HCOOH* → COOH* + H* on acac-precovered Rh(111) (1.9 acac/nm²), 1.57 nm² cell, acac: acetylacetonate; harmonic transition-state theory on r2SCAN+rVV10//rev-vdW-DF2 (remark: the same calculation in rev-vdW-DF2 missed its lab check on clean surfaces' barriers; the slab's lower magnetic state isn't used); lg(k_fwd/s⁻¹) at 200 °C: 10.6; lg(k_fwd/s⁻¹) at 300 °C: 10.9; lg(k_fwd/s⁻¹) at 400 °C: 11.1; lg(k_rev/s⁻¹) at 300 °C, site-normalised, unit coverages: 2.8
elementary step CH₃OH* → CH₂OH* + H* on CO-covered Mo(110) with 12.5 preadsorbed CO per nm², slab cell with a surface area of 1.12 nm²; harmonic transition-state theory on optB88-vdW//rev-vdW-DF2 (remark: the same calculation in rev-vdW-DF2 missed its lab check on clean surfaces' barriers); lg(k_fwd/s⁻¹) at 200 °C: 0.2; lg(k_fwd/s⁻¹) at 300 °C: 2.2; lg(k_fwd/s⁻¹) at 400 °C: 3.7; lg(k_rev/s⁻¹) at 300 °C, site-normalised, unit coverages: 7.9; decadic logarithm of the reactive sticking coefficient at 300 °C in the absence of blocking by the layer: -12.1
the reaction Ir(EtCp)(chd)* → Ir(EtCp)* + chd* on Ir(211) precovered with 7.7 NH per nm², 1.82 nm² cell, chd: 1,3-cyclohexadiene; harmonic transition-state theory on rev-vdW-DF2 (remark: this method missed its lab check on clean surfaces' barriers; an adsorbate's ring lies on the surface, and has nearly left its metal; the barrier may be too high, as the path starts above the reactants' lowest state; may be too fast, as any rise to the separated fragments isn't counted); lg(k_fwd/s⁻¹) at 200 °C: 1.2; lg(k_fwd/s⁻¹) at 300 °C: 3.3; lg(k_fwd/s⁻¹) at 400 °C: 4.7
reaction Ru(CH2CHCHCH2)(PhEt)* → Ru(cyclo[C(CHCH3)CHCHCHCHCH])(CH2CHCHCH2)* + H* on Ru(0001) precovered with 3.8 NH per nm², 1.59 nm² cell, PhEt: ethylbenzene; harmonic transition-state theory on rev-vdW-DF2 (remark: this method missed its lab check on clean surfaces' barriers; a bond is so stretched that an adsorbate may be little more than its pieces; may be too fast, as any rise to the separated fragments isn't counted); lg(k_fwd/s⁻¹) at 200 °C: 9.2; lg(k_fwd/s⁻¹) at 300 °C: 9.7; lg(k_fwd/s⁻¹) at 400 °C: 10.0